Simulation summary

1. InGaSe2 in Pmma, two-dimensional (2D) nanosheet, thickness 1 layer: HSE06+D3 cleavage energy Ecl 0.2 J m-2
2. TiTaIr2Co4 in P4mm, Fe_Ir center, 1 out of 8: MACE-MPA-0 (machine-learned potential) substitutional energy 0.6 eV
3. SrBi2O6 in P-31m, Nb_Bi center, 25% Nb-doped: r2SCAN (remark: doubtful: two programs disagree under PBEsol) median ħω of optical transitions 7.276 eV
4. BaCu3O4 in Cmmm, Se_Cu center (site 2 of 2), 1 out of 12: vdW-DF2 (remark: doubtful: the moment doesn't fit the electron count, so bands are partly filled on this k-mesh) net magnetic moment of the simulation cell (spin only) 2.46 Bohr magnetons, maximum site-projected spin moment 0.452 Bohr magnetons
5. Sc4SiTe3 in I4/mmm: MACE-MPA-0 (machine-learned potential) VRH shear modulus G 39.10 GPa, E_Hill 97.09 GPa, C11 152.8 GPa, C12 20.38 GPa, C13 22.60 GPa, C33 127.9 GPa
6. NaGeCl3 in R3c: r²SCAN50 calculated largest gap near EF 7.190 eV, calculated occupied-unoccupied gap 7.190 eV
7. tungsten diarsenide in Cmc2_1, (010) facet, thickness t = 5.9 Å: LDA work function Φ 5.1 eV
8. Hf3RhCoCuAl3 in P-6, neutral Cu_Hf center, 27-atom supercell: r2SCAN mean outward relaxation of the nearest neighbours around the defect -0.074 Å, maximum atomic displacement in the host lattice 0.427 Å
9. CsAuS in Cmcm, (100) facet, thickness t = 10.4 Å: HISS (remark: doubtful: the k-mesh, or the interpolation on it, may be too coarse) CBM depth below vacuum 1.7 eV
10. tantalum ditelluride in R3m, two-dimensional (2D) nanosheet, thickness 1 layer: HSE06+D3(BJ) work function Φ 5.0 eV
11. SrPuO4 in R-3m, neutral Pu_Sr center, 24-atom supercell: PBEsol net magnetic moment of the simulation cell (spin only) 14 Bohr magnetons, maximum site-projected spin moment 3.182 Bohr magnetons
12. Lu4C3 in I-43d: r²SCAN+SOC electron effective mass 0.20 m₀
13. Zr3RhN in Cmcm: PET-MAD-S 1.6 (machine-learned potential) VRH shear modulus G 56.30 GPa, E_Hill 150.1 GPa, Hill-averaged Poisson ratio 0.333, longitudinal wave velocity of the polycrystalline aggregate 5.402 km/s, transverse acoustic velocity vT in polycrystalline form 2.703 km/s, elastic-constant Debye temperature TD 352.2 K
14. ZrCo4P2 in P4_2/mnm: PBEsol+DMFT calculated energy gap 0.0 eV
15. RbSc5Te2Se6 in Cm: PBEsol formation energy per atom -1.6 eV per atom
16. YSc7 in Fm-3m, Zr_Y center, 1 out of 4: r2SCAN DOS near EF (about ±0.4 eV) 1.718 states/eV per atom
17. La2PtAs2 in P63/mmc: PET-OMat-S (machine-learned potential) cell volume per atom 26 Å3/atom
18. Cd4ZnSSe4 in R3m, neutral V_Cd center (site 4 of 4), relative to the pure elements, supercell of 30 atoms: PBEsol ΔEf 3.8 eV
19. Ag2CrO2 in P-3m1, (10-10) facet, thickness t = 10.1 Å: r2SCAN work function Φ 4.6 eV
20. SrCa2Cu9 in C2/m, (100) facet, thickness t = 8.4 Å: HISS calculated energy gap 0.0 eV
21. Pd2AgCuIn in R3m: PBEsol calculated energy gap 0.0 eV
22. Ag8Cu in R-3, (0001) facet, thickness t = 13.8 Å: PBEsol DOS near EF (about ±0.2 eV) 0.316 states/eV per atom
23. HfZr3Co4 in Pmmm: N12 DOS near EF (about ±0.4 eV) 1.136 states/eV per atom
24. Tl2HSBr, slab cut parallel to the (100) plane, ~12 Å thick, indexed on the ordered crystal's axes: PBEsol valence band maximum below the vacuum level 4.9 eV